DFT results

r2SCAN+SOC predicts that the RuB(010) surface in Immm (12.3 Å thin film) has a computed VBM–CBM gap of 0.00 eV.

r2SCAN meta-GGA gives As at the Te position (As_Te) (site 2 of 3) in a sheet of Mo2STe3 (sublattice concentration 1/18) a lattice constant a of 3.449 Å, a lattice constant b of 5.963 Å, a thickness excluding van der Waals radii of 3.766 Å, an average distance from the dopant site to its 3 nearest neighbors of 2.563 Å and a relative variation of the area per atom of -0.636 %.

AM05 predicts that Ge substituting for Ni (site 1 of 2) in La4Ni3O8 in I4/mmm (1 in 6) has a DOS within ~0.4 eV of EF of 0.270 states/eV per atom, a near-EF spin polarization of -17.02 %, a net magnetic moment of the simulation cell (spin only) of 1.486 μB and a maximum local spin moment of 0.547 μB.

DFT (PBEsol) gives RhCo2Ni in P4mm a DOS within ~0.4 eV of EF of 1.321 states/eV per atom, a near-EF spin polarization of -32.01 % and a maximum local spin moment of 1.776 μB.

DFT-LDA predicts that a (10-11) film of AlB2 (about 10 Å thick, with manganese in place of the outermost aluminum) has a DOS within ~0.2 eV of EF of 0.341 states/eV per atom, a near-EF spin polarization of -31.15 % and a maximum local spin moment of 2.993 μB.

HSE06 hybrid DFT predicts that the (100) surface of Fe7Si in I4/mmm (3.9 Å film) has a magnetization M of 2.53 μ_B/atom.

AM05 gives a (100) film of Mn2YGeSi (about 8 Å thick, with iron in place of the outermost manganese) a magnetization M of 0.66 μ_B/atom.

PET-OMat-S (machine-learned potential) gives MgHf4InN2 in P-6m2 (remark: without LO-TO splitting) a highest Γ-point phonon frequency of 515 cm⁻¹.

PET-MAD-S 1.6 (machine-learned potential) gives the (110) surface of La3ScZn4 in P4/mmm (7.4 Å film) an E_surf of 0.91 J m-2.

r2SCAN meta-GGA gives the GaInNSb(100) surface in Pmn2_1 (5.7 Å thin film) an electron affinity (EA) of 4.30 eV.

HSE06 hybrid DFT predicts that the In2ZnLaMg(100) surface in I-4m2 (4.5 Å thin film) (remark: doubtful: it includes the strain energy of another functional's geometry) has an E_surf of 0.91 J m-2.

DFT-LDA predicts that the (100) surface of AlHfNbO6 in P42nm (9.3 Å film) has an electron affinity (EA) of 5.29 eV.

r2SCAN meta-GGA predicts that Sc5SiTe5 in C2/m has an average distance d_avg from Sc to the 6 nearest atoms of 2.899 Å.

HSE06 hybrid DFT predicts that LiPoO2Br in P2_1/m has a formation enthalpy of -1.27 eV per atom.

optB86b-vdW gives MgRh2Si in P4/mmm a DOS within ~0.4 eV of EF of 0.351 states/eV per atom.

EAM (force field) predicts that Al4Ag5CuCo4 in P-1 has a Debye temperature from elastic wave velocities of 322.5 K.